First-principles data

According to r2SCAN + SOC, K₃TcO₂C₄N₄ in P1̄, no. 2 has a valence spin splitting of 0.00 meV, a valence spin splitting coefficient α of 0.00 eV Å, a conduction spin splitting of 0.00 meV and a conduction spin splitting coefficient α of 0.00 eV Å.
At the r2SCAN + SOC level, barium triflate in C2/c, no. 15 shows a valence spin splitting of 0.00 meV, a valence spin splitting coefficient α of 0.00 eV Å, a conduction spin splitting of 0.00 meV and a conduction spin splitting coefficient α of 0.00 eV Å.